{"compound": "CaHfO3 (calcium hafnate)", "space_group": "R-3, no. 148", "method": "r²SCAN", "bulk modulus [GPa]": 142}
{"compound": "Rb2KBi", "space_group": "P63/mmc, no. 194", "method": "r2SCAN+rVV10", "Rb 4p PDOS per atom integrated over occupied states": 6.0, "mean energy of the filled rubidium 4p states measured from the valence band edge [eV]": -12.31, "K 3p PDOS per atom integrated over occupied states": 6.0, "mean energy of the filled potassium 3p states measured from the valence band edge [eV]": -14.83, "Bi 6s PDOS per atom integrated over occupied states": 1.8, "mean energy of the filled bismuth 6s states measured from the valence band edge [eV]": -8.96}
{"compound": "C8H14AgNO5S", "space_group": "P-1", "method": "r2SCAN+rVV10", "N 2p PDOS per atom integrated over occupied states": 4.0, "mean energy of the filled nitrogen 2p states measured from the valence band edge [eV]": -6.28, "H 1s PDOS per atom integrated over occupied states": 0.5, "mean energy of the filled hydrogen 1s states measured from the valence band edge [eV]": -6.29, "S 3p PDOS per atom integrated over occupied states": 1.4, "mean energy of the filled sulfur 3p states measured from the valence band edge [eV]": -7.48}
{"compound": "BaTi2O5 (barium dititanate)", "space_group": "C2/m, no. 12", "experiment": "BaTi2O5 (monoclinic, C2): density 5.2 g/cm³ (single crystal)", "method": "r²SCAN", "density [g/cc]": 5.11}
{"compound": "C6H10Ba2O12S2", "space_group": "P21/m, no. 11", "method": "r2SCAN+rVV10", "mean atoms-in-molecules (AIM) charge on Ba [e]": 1.71, "mean atoms-in-molecules (AIM) charge on H [e]": 0.51, "mean atoms-in-molecules (AIM) charge on C [e]": 0.15, "mean atoms-in-molecules (AIM) charge on O [e]": -1.34, "mean atoms-in-molecules (AIM) charge on S [e]": 3.34}
{"compound": "NiRh2Pd", "space_group": "P4/mmm, no. 123", "method": "r²SCAN", "Ni 3d PDOS per atom integrated over occupied states": 8.7, "centre of gravity of the occupied Ni 3d states with respect to the Fermi energy [eV]": -2.37, "Rh 4d PDOS per atom integrated over occupied states": 8.2, "centre of gravity of the occupied Rh 4d states with respect to the Fermi energy [eV]": -2.76, "Pd 4d PDOS per atom integrated over occupied states": 9.2, "centre of gravity of the occupied Pd 4d states with respect to the Fermi energy [eV]": -3.13}
{"compound": "SrPtAgGa2", "space_group": "P4/nmm, no. 129", "method": "r²SCAN", "V/N [Å³/atom]": 20.8}
{"compound": "TaNb5C6", "space_group": "C2/m, no. 12", "method": "r²SCAN", "bulk modulus [GPa]": 316}
{"compound": "AgVO3 (silver metavanadate)", "space_group": "P21/m, no. 11", "method": "r²SCAN", "average volume of silver atoms by Bader partitioning [Å³]": 22.9, "average volume of vanadium atoms by Bader partitioning [Å³]": 7.2, "average volume of oxygen atoms by Bader partitioning [Å³]": 15.4}
{"compound": "Ca2BiH", "space_group": "P4/nmm", "method": "r2SCAN shifted to the HSE06 gap+SOC", "real part of the refractive index at 589 nm with the electric field perpendicular to c": 3.91, "RI at 589 nm (along c)": 3.87}
{"compound": "La2Au3Sb", "space_group": "Fmmm", "method": "r²SCAN", "La 5d PDOS at EF (states/eV/La atom)": 0.56, "La 4f PDOS at EF (states/eV/La atom)": 0.084, "Au 5d PDOS at EF (states/eV/Au atom)": 0.038, "Sb 5s PDOS at EF (states/eV/Sb atom)": 0.013, "Sb 5p PDOS at EF (states/eV/Sb atom)": 0.15}
{"compound": "La2Pt4InSi3", "space_group": "P-4m2, no. 115", "method": "r²SCAN", "D(EF) [per eV per atom]": 0.48}
{"compound": "Y2Ni3PdAs4", "space_group": "P-4m2, no. 115", "method": "r²SCAN", "ε2 at 3 eV excluding the intraband (Drude) term": 11, "ε2 at 5 eV excluding the intraband (Drude) term": 8.7}
{"compound": "Mg2IrSi", "space_group": "P63/mmc, no. 194", "method": "r²SCAN", "ħω_p [eV]": 5.19, "r.m.s. Fermi speed [×10⁵ m/s]": 10.1, "product of resistivity and mean free path [×10⁻¹⁶ Ω m²]": 19.0, "ħω_p,min [eV]": 0.97, "max. plasma freq. [eV]": 6.32, "product of bulk resistivity and mean free path (ρ0λ) along the optimal axis [×10⁻¹⁶ Ω m²]": 12.9}
{"compound": "La3ZnAl3", "space_group": "C2/m, no. 12", "method": "r²SCAN", "La 5d PDOS at EF (states/eV/La atom)": 0.77, "La 4f PDOS at EF (states/eV/La atom)": 0.073, "Zn 3d PDOS at EF (states/eV/Zn atom)": 0.010, "Al 3p PDOS at EF (states/eV/Al atom)": 0.41}
{"compound": "Sm-type thulium", "method": "r²SCAN", "single-crystal elastic constant C11 [GPa]": 93.7, "single-crystal elastic constant C12 [GPa]": 28.9, "single-crystal elastic constant C13 [GPa]": 18.4, "single-crystal elastic constant C33 [GPa]": 90.9, "single-crystal elastic constant C44 [GPa]": 29.3, "single-crystal elastic constant C14 [GPa]": 5.3}